| formula | symmetry | case | method | remark | result |
|---|---|---|---|---|---|
| elementary step CH$_{3}$OH* ⟶ CH$_{2}$OH* + H* on an Ir(111) surface precovered with hexafluoroacetylacetonate at 1.9 nm⁻² | - | 1.61 nm² cell, hfac: hexafluoroacetylacetonate | harmonic transition-state theory on r²SCAN+rVV10//rev-vdW-DF2 | the same calculation in rev-vdW-DF2 missed its lab check on clean surfaces' barriers | log10 k$_{fwd}$ (s⁻¹) at 200 °C 3.2; log10 k$_{fwd}$ (s⁻¹) at 300 °C 4.8; log10 k$_{fwd}$ (s⁻¹) at 400 °C 5.9; base-10 logarithm of the per-site reverse rate constant in s⁻¹ at 300 °C and unit coverages 5.2 |
| reaction Ni(CH3CH(CH2)CH3)Cl* + H* → NiCl* + CH3CH(CH3)CH3* on Al-terminated NiAl(100) | - | - | optB88-vdW//rev-vdW-DF2 | the same calculation in rev-vdW-DF2 missed its lab check | activation energy E$_{a}$ (reference: reactants adsorbed separately) 1.08 eV |
| α-alumina | - | (Cl$_{\mathrm{O}}$–Ga$_{\mathrm{Al}}$) defect complex, charge +1, atom: Cl with 3 Al at 2.13 to 2.25 Å, 1 Ga at 2.30 Å and 7 O at 2.68 to 2.75 Å, part of the defect | HSE06 ΔSCF on r²SCAN geometries | such values missed their lab check, which had only other elements | Cl 2p core-level binding energy shift relative to substitutional Cl on the O site in charge state +1 -0.09 eV |
| the gas-phase dissociative electron attachment e⁻ + ScH(NEtMe)2 → ScH(NEtMe)⁻ (rearranged) + NEtMe | - | - | PBE0-D3(BJ)//ωB97X-D3(BJ) | not checked against measurements | 0 K thermochemical limit for the reaction 3.09 eV |
| dissociation of adsorbed EtCp into cyclo[C(CHCH$_{3}$)CHCHCHCH]* and H* on the Rh(100) surface | - | - | rev-vdW-DF2 | not checked against measurements | surface reaction energy ΔE, each adsorbate in its own cell -0.44 eV |
| HfO2/SiO2 on Si(110) | - | Si dangling bond (backed by three Si, a centre of the Pb family) with added F near the interface, 0.6 Å into the Si from interface 4, the lower (110) face of Si against SiO2 | DFT (r2SCAN) | one site in one model; the site was built around H, so may be tight; a lower structure may be missing; not checked against measurements | E$_{b}$ (positive if bound) vs. F_i at a depth of 6.5 Å in Si, at E$_{F}$ = E$_{v}$(Si) 2.70 eV; energy required to move the bound F to an interstitial site 6.5 Å into the Si when the Fermi level lies at mid-gap of Si 3.08 eV; E$_{bind}$ w.r.t. interstitial F lying 6.5 Å into the Si (ε$_{F}$ = E$_{CBM}$ of Si, positive if exothermic) 2.91 eV |
| F-terminated monoclinic HfO$_{2}$(001) (7.6 bridging F/nm²) | - | C atom (bonded to 3 H and N; one of 2 alike) of intact adsorbed SiMe3(NMe2), coverage 0.95 per nm² | PBEsol ΔSCF on r²SCAN+rVV10 geometries | not checked against measurements; one of several forms of this termination; the surface is metastable, as it has a lower form | C 1s CLS (reference: C bonded to 3 H and 1 N in gaseous TMSDMA) -0.29 eV |
| a-In-Ga-O (cation ratio In:Ga = 1:1) | - | O atom (bonded to 2 In and 1 Ga; 2.69 Å from the defect) at an O vacancy holding one H (charge -1; as H on metal; the missing O was bonded to 2 In and 2 Ga; nearest metals Ga at 1.9 Å, In at 2.1 Å, In at 2.2 Å, Ga at 2.3 Å and Ga at 3.6 Å) | DFT (r2SCAN) | not checked against measurements; a learned potential made the glass; metals trap two of the electrons, and in HSE06 such forms are almost never as stable as charge +1; without the cell's charged background, about 0.2 eV higher per unit of positive charge; with the core hole its sign may differ | initial-state contribution to the O 1s binding energy shift from the average over O atoms in the defect-free film -0.29 eV; initial-state O 1s core-level binding energy shift relative to the same atom in the defect-free structure 0.01 eV |
| polar orthorhombic (Pca21) HfO2 with La on 6.25% of the cation sites and compensating vacancies on 1.56% of the O sites | - | (001) film at 0% biaxial strain, one quasi-random Hf30La2O63 cell, single domain, axis 1 the long one and 3 along the polarization as counted from fluorite | r²SCAN+rVV10 | - | clamped-ion contribution to the piezoelectric constant e33 0.58 C m⁻²; internal-strain contribution to the piezoelectric constant e33 -2.03 C m⁻²; clamped-ion elastic constant C33 436 GPa |
| gaseous RhF2(NH2) | - | name: amidodifluororhodium | binary-encounter-Bethe (BEB) theory on G0W0 levels//ωB97X-D3(BJ) | not checked against measurements; a ground state's spin is unsure | Maxwellian electron-impact ionization rate coefficient at T$_{e}$ = 2 eV 1.8e-16 m³/s; Maxwellian electron-impact ionization rate coefficient at T$_{e}$ = 3 eV 1.6e-15 m³/s; Maxwellian electron-impact ionization rate coefficient at T$_{e}$ = 5 eV 1.2e-14 m³/s; Maxwellian electron-impact ionization rate coefficient at T$_{e}$ = 10 eV 6.5e-14 m³/s |
| 2H-aluminum nitride | - | (Si$_{\mathrm{Al}}$–Y$_{\mathrm{Al}}$) defect complex, charge -1, atom: N with 1 Si at 1.80 Å, 2 Al at 1.84 to 1.85 Å and 1 Y at 2.25 Å, 1.8 Å from the defect | PBEsol ΔSCF on r²SCAN geometries | such values missed their lab check | N 1s binding energy shift with respect to the pristine bulk -1.03 eV |
| amorphous Ga-Zn oxide (Ga:Zn = 1:2) | - | O atom (of a hydroxyl; neighbours Zn at 2.00 Å (which has 4 O), Zn at 2.03 Å (3 O), Zn at 2.05 Å (4 O); H at 0.998 Å; 1.0 Å from the defect) at interstitial H (charge -1; as a hydroxyl; nearest metals Zn at 2.4 Å, Zn at 2.4 Å, Zn at 2.4 Å, Zn at 2.7 Å and Ga at 2.9 Å) | HSE06 on r²SCAN geometries | such values missed their lab check; a learned potential made the glass; it may ionize in a larger cell; metals trap two of the electrons, and in HSE06 such forms are almost never as stable as charge +1; includes a lasting rearrangement of the glass | ¹⁷O quadrupolar coupling constant C_Q -4.74 MHz; asymmetry η$_{Q}$ of the quadrupole coupling tensor 0.64 |
| reaction Ru(C6H6)(chd)* → Ru(cyclo[CH2CHCHCHCHCH])(C6H6)* + H* on Al-terminated RuAl(100) precovered with 4.3 C2H5 per nm² | - | 1.61 nm² cell, chd: 1,3-cyclohexadiene | RPBE//rev-vdW-DF2 | the reactant is unbound in this method, so this means little | energy barrier for the surface reaction from the adsorbed initial state 1.41 eV |
| Ru$_{2}$Al$_{3}$ | I4/mmm | vacancy-assisted platinum migration, starting from Pt on Al's site and a vacancy of Al, whose lowest pair has Pt moved to Ru's site | PBEsol on r²SCAN geometries | not checked against measurements; an upper bound; activation energies built on it missed their lab check | migration barrier within the (001) plane 1.44 eV; upper limit on the migration energy for diffusion in all three dimensions 2.92 eV; highest transition-state energy among the impurity hops, referenced to the ground-state impurity–vacancy complex 0.59 eV |
| clean Ge(100)-p(2×2) surface with asymmetric dimers | - | surface Ge atom (bonded to 3 Ge, and to Ga of the adsorbate; 0.2 Å below the adsorbate-free surface's top heavy atom) beside intact adsorbed GaMe3, coverage 0.78 per nm² | r²SCAN on r²SCAN+rVV10 geometries | at best metastable, as a reacted form is lower | ground-state QTAIM charge of Ge 0.03 e; q$_{Bader}$(Ge) with the core hole (hole charge included) -0.23 e |
| bare rutile TiO2(110) | - | C atom (in C2H6N; bonded to 3 H and N; one of 2 alike) of the adsorbed product of the step Hf(NMe2)4 → Hf(NMe2)3* + NMe2*, coverage 0.87 per nm² | r²SCAN ΔSCF on r²SCAN+rVV10 geometries | not checked against measurements; the product may have lower forms | carbon 1s core-electron binding-energy shift relative to C bonded to 3 H and N in gaseous Hf(NMe2)4, averaged over 8 such atoms 0.31 eV; initial-state contribution to the C 1s core-level binding-energy shift relative to C bonded to 3 H and N in gaseous Hf(NMe2)4, averaged over 8 such atoms 1.67 eV; final-state (screening) contribution to the C 1s core-level shift relative to C bonded to 3 H and N in gaseous Hf(NMe2)4, a mean over 8 such atoms -1.36 eV |
| niobium nitride | P$\bar{6}$m2 | interstitial iron (Fe$_{\mathrm{i}}$) diffusion | DFT (r2SCAN) | - | QTAIM charge of Fe in the ground-state configuration -0.16 e; magnetic moment of Fe in the lowest-energy state 0.67 μ_B; relaxation volume in the lowest-energy state 14.2 Å^3; nearest iron-nitrogen separation in the lowest-energy state 1.80 Å; nearest iron-niobium separation in the lowest-energy state 2.31 Å |
| 4H-silicon carbide | - | (Ge$_{\mathrm{Si}}$–Ti$_{\mathrm{Si}}$) defect complex, on the hexagonal site of Si and the quasi-cubic site of Si, net spin 0 μB at charge 0 and 1 μB at charge -1 | DD-r²SCAN | the pair isn't bound at some charges | configuration-coordinate difference ΔQ between the q = 0 and q = -1 equilibrium geometries 0.89 amu^½ Å; largest atom displacement on changing charge state, 0/-1 0.09 Å |
| A-type lanthanum oxide | - | Sn$_{\mathrm{La}}$, net spin 1 μB at charge 0 and 0 μB at charge -1 | HISS + one-dimensional multiphonon theory with HSE06 coupling | one charge is never the lowest (negative U); the host also self-traps holes; other routes probably dominate; such values missed their lab check badly, and real capture can be far faster | hole-capture cross section of the -1 charge state at room temperature, direct multiphonon process 1.1e-21 cm² |
| gaseous TaCl4(OtBu) | - | name: (tert-butoxo)tetrachlorotantalum | binary-encounter-Bethe (BEB) theory on G0W0 levels//ωB97X-D3(BJ) | not checked against measurements | 100 eV total electron ionisation (EI) cross-section 29.8 Å²; 200 eV total electron ionisation (EI) cross-section 23.4 Å²; 500 eV total electron ionisation (EI) cross-section 13.6 Å²; 1000 eV total electron ionisation (EI) cross-section 8.21 Å² |
| amorphous phase of In-Ga-Zn-O with 1:3:2 cation stoichiometry | - | O atom (neighbours Ga at 1.81 Å (which has 4 O), Ga at 1.86 Å (4 O), Zn at 1.97 Å (4 O)), defect-free, quenched sample 6, 1 eV broadening, energy scale calibrated to ZnO's measured peak | r²SCAN with a full core hole | not checked against measurements; a learned potential made the glass | O K-edge XAS peak cross-section (1st of 2 peaks) 1.03 Mb; maximum cross-section σ$_{max}$ of O K-edge absorption peak 2 of 2 1.00 Mb |
| NH$_{2}$-terminated α-cristobalite SiO$_{2}$(101) (4.9 NH$_{2}$/nm²) | - | band of the N-C stretch of CH3 bonded to N (mixed with the N-C stretch of CH2 bonded to C and N; C-C stretch of CH3 bonded to C; the higher in wavenumber of 2 such; one mode per cell) at the reacting site after the step N-H* + Hf(NEtMe)4 → N-Hf(NEtMe)3* + HNEtMe, 1.6 nm² cell | DFT (PBEsol) | such values missed their lab check in r2SCAN+rVV10; one of several forms of this termination; the product may have lower forms | ν̃_harm 1133 1/cm |
| β-silicon nitride | P6$_{3}$/m | (P$_{\mathrm{Si}}$–P$_{\mathrm{Si}}$) defect complex, net spin 1 μB at charge -1 and 0 μB at charge -2 | HISS | it has rearranged away from the named sites; one charge is never the lowest (negative U); such values missed their lab check | relaxation energy in charge state -1, from the equilibrium geometry of charge state -2 1.44 eV; dimensionless Huang–Rhys coupling constant S for the defect relaxing in charge state -1 from its charge -2 geometry 28; ħΩ (charge -1, -1/-2 configuration coordinate) 47 meV; relaxation energy in charge state -2, from the equilibrium geometry of charge state -1 1.34 eV; dimensionless Huang–Rhys coupling constant S for the defect relaxing in charge state -2 from its charge -1 geometry 22; ħΩ (charge -2, -1/-2 configuration coordinate) 55 meV |
| a shorted capacitor of polar (Pca21) Hf0.5Zr0.5O2 (001) between O-ended RuO2(100) electrodes | - | 8 cation planes thick, ordered alloy, rutile RuO2 strained to fit the film, abrupt single-domain model, polarization counted from cubic fluorite, with 1/2 O added and 1/2 H added for each outermost cation at its top interface | PBEsol on r²SCAN+rVV10 geometries | not checked against measurements; sensitive to spin | average electron barrier of the two contacts, poled up minus poled down 0.70 eV |
| Si(110) with a full layer of F, one on each top Si atom | - | etch step (*Si)SiF3 + Cl(g) → *Si• + SiClF3(g) (Cl• breaking the last Si-Si back bond; once the site has reacted with 2 F2), 1.25 nm² cell | r²SCAN+rVV10 | this method missed its lab check on barriers; a barrierless path may exist; semilocal DFT tends to lower or remove radicals' barriers; without the halogen atom's spin-orbit coupling | relative energy of the transition state, with the separated reactants as zero 0.07 eV |
| Be:ZrO$_{2}$ in the antipolar Pbca phase, 3.12 cation% Be, with compensating V_O on 1.56% of O sites | - | clamped to the polar phase's (111) plane at +2% biaxial strain, in its own lowest orientation, one quasi-random Zr31BeO63 cell | DFT (r2SCAN) | not checked against measurements | short lattice constant of the pseudocubic cell 5.104 Å; intermediate pseudocubic lattice parameter 5.142 Å; largest of the three pseudocubic cell lengths 5.330 Å |
| bare MgO(100) | - | ordered monolayer of the amine C18H39N (R-NH2 → RNH2*, R = octadecyl), 3.25 molecules per nm², 2 per cell | BEEF-vdW on rev-vdW-DF2 geometries | not checked against measurements | reaction energy per molecule relative to the uncoated surface and gas-phase molecules (negative = favorable) -1.62 eV |
| clean GaN(10$\bar{1}$0) | - | C atom (bonded to 3 F and C; one of 2 alike) of intact adsorbed hexafluoroacetylacetone (enol), coverage 1.01 per nm² | HSE06 ΔSCF on r²SCAN+rVV10 geometries | not checked against measurements; at best metastable, as a reacted form is lower; less sure, as electrons probably drifted into a level that the hole pulls down | C 1s chemical shift relative to C bonded to 3 F and C in gas-phase Hhfac, mean of 2 such atoms -2.01 eV |
| clean Al(111) + 7.3 O/nm² | - | recoil ejection of O from the surface, kick along the outward normal to the O atom, which has 3 O-Al bonds to the surface and is outermost, 0.83 nm² cell at 0 K, one trajectory after a recoil of 10.56 eV | r²SCAN molecular dynamics | - | E$_{⊥}$(O) at t = 4.87 fs 9.20 eV; E$_{⊥}$(O) at t = 10.37 fs 6.35 eV; E$_{⊥}$(O) at t = 15.98 fs 4.12 eV; E$_{⊥}$(O) at t = 24.37 fs 2.75 eV; E$_{⊥}$(O) at t = 34.43 fs 1.96 eV; E$_{⊥}$(O) at t = 44.12 fs 1.52 eV |
| bulk GaF3 | R-3c | etch reaction GaF3(s) + 2 NMe3(g) → GaF3(NMe3)2(g) | rev-vdW-DF2//r²SCAN+rVV10 | only r2SCAN+rVV10 has a lab check's verdict | net reaction energy per atom removed -0.55 eV |
| (Bi, Sc) co-substituted perovskite SrTiO$_{3}$ (4 Bi on Sr sites and 4 Sc on Ti sites per 8 formula units) | - | one quasi-random cell, stress-free | r²SCAN+rVV10 | not checked against measurements | energy of formation from the perovskites, 0.5 SrTiO$_{3}$ + 0.5 BiScO$_{3}$ 95.1 meV per formula unit |
| H interstitial in amorphous In-Si-Zn-O (In:Si:Zn = 3:1:2) | - | 145-atom sample no. 5, Fermi level at the conduction band minimum, against ½H2 | HISS | a learned potential made the glass; not checked against measurements | defect formation energy at the lowest-energy site, q = +1 -0.89 eV; defect formation energy at the lowest-energy site (q = -1, only the hydride counted for q = -1) -0.03 eV |